Computed values

β-Ge3N4 (P63/m), neutral Ge interstitial, 28-atom cell, Ge-rich / PBEsol / defect formation energy: 4.5 eV
Al5As3GaP3 (P3m1, trigonal), neutral P-on-Ga antisite defect, 48-atom host supercell, chemical potentials taken from the elemental phases / TPSS (remark: doubtful: it includes the strain energy of another functional's geometry) / defect formation energy: 2.6 eV